First-principles data

At the HISS level, interstitial O near the interface of orthorhombic Hf0.5Zr0.5O2(100) on amorphous SiO2 (0.2 Å into the orthorhombic Hf0.5Zr0.5O2 from interface 1, bonded to 1 Hf + 2 Zr at charge +1, bonded to 1 Hf + 2 Zr at charge -2) (remark: one site in one model; a metastable level in HSE06; the defect moves or rebonds away from this site; the same calculation in HSE06 missed its lab check) shows an ε(0/-1) − E_VBM (orthorhombic Hf0.5Zr0.5O2) of 3.37 eV and an ε(-1/-2) − E_VBM (orthorhombic Hf0.5Zr0.5O2) of 1.77 eV. At the HSE06 level, an O vacancy with 2 La in place of Hf and Zr beside it near the interface of orthorhombic Hf0.5Zr0.5O2(100) on amorphous Al2O3 (distance from interface 1 into the amorphous Al2O3: 0.0 Å) (remark: one site in one model; this method missed its lab check) shows an ε(0/-1) − E_VBM (orthorhombic Hf0.5Zr0.5O2) of 4.88 eV and an ε(-1/-2) − E_VBM (orthorhombic Hf0.5Zr0.5O2) of 5.07 eV.